Calculated properties

Compound	Symmetry	Case	Theory	Remark	Result
LiSr2ReN4	P21/m	-	HSE06	-	calculated Eg^dir 2.86 eV
Ba₃MgRe₂O₉	P3̄m1	-	r2SCAN	-	largest local moment 0.71 Bohr magnetons; net magnetization 0.00 T; magnetic energy difference ΔE = E_other − EFM (lowest-energy other order) -85 meV per magnetic atom
CrB-type ScSi	-	-	r2SCAN	-	formation energy per atom -0.87 eV per atom
ScMoB₄	Pmma	-	r2SCAN	-	calculated electronic band gap 0.00 eV
Ba2TaS4	I4/mmm	-	r2SCAN+rVV10	-	atomic volume 25.7 Å³/atom
PbS₂	R3̄m	-	r2SCAN+rVV10	-	Λ at κ_cum/κL = 0.5 (r2SCAN phonon BTE, 300 K) 21.6 nm; r2SCAN-BTE orientationally averaged lattice thermal conductivity at 300 K in the isotopically pure limit 3.79 W m⁻¹ K⁻¹; r2SCAN BTE 4ph share of heat-carrying phonon scattering at T = 300 K 6.0 %; isotope effect P = κ_pure/κ_nat − 1 on the lattice thermal conductivity at 300 K in vdW-corrected r2SCAN 0.2 %
Sr₃Bi₂O	Cmcm	(021) slab	r2SCAN+rVV10	perhaps lowered by a distortion	E_surf 0.69 J m⁻²
Ba₂Pd	Pnma	-	r2SCAN+rVV10	-	formation energy per atom -0.36 eV per atom
PaPt₃	P6₃/mmc	-	r2SCAN	-	crystal density 18.84 g/cc; energy above the lowest-energy combination of other phases -77 meV per atom; cohesive energy Ec 6.95 eV per atom; Fermi-level density of states 0.43 per eV per atom
Sn₃S	Pmm2	-	r2SCAN+rVV10	-	magnetic moment per atom 0.00 μ_B/atom
Y2Rh3Ge	R-3m	wavelength: 1240, thickness: 10	r2SCAN, for the best-conducting or the mean polarisation	above a zero of ε1 at 3.49 eV that is too damped to count	first plasmon energy Ep (best-conducting or mean polarisation) 12.27 eV
LiGaS2	Pna21	-	AMSET without the carriers' screening of phonons (r2SCAN's bands fitted to HSE06's, with spin-orbit coupling)	-	AMSET-calculated hole mobility μh at 600 K 5 cm²/(V s); maximum p-type power factor at 600 K from AMSET 4.5 μW/(cm K²); Seebeck coefficient calculated with AMSET at 600 K and a hole concentration of 10¹⁹ cm⁻³ 432 uV/K; ZT_max (p-type, T = 600 K, κph assumed) 0.22; AMSET-calculated p-type mobility at 600 K along the axis with the second-highest mobility 4 cm²/(V s); 1/τ_POP (holes, pure crystal, 600 K) 252.7 per ps
Pr2NBr2F	Ibam	-	optB86b-vdW	4f levels left out	calculated electronic band gap 2.46 eV
BaLu₂O₄	Pnma	-	r2SCAN	-	εs 17.8
L21 Pd₂MnIn	-	-	r2SCAN	-	modulus of elasticity in shear 34 GPa; elastic modulus (E) 95 GPa
LiMnTiO4	C2/c	-	r2SCAN+U	-	largest local moment 3.30 Bohr magnetons; net magnetization 0.00 T; magnetic energy difference ΔE = E_other − EFM (lowest-energy other order) -16 meV per magnetic atom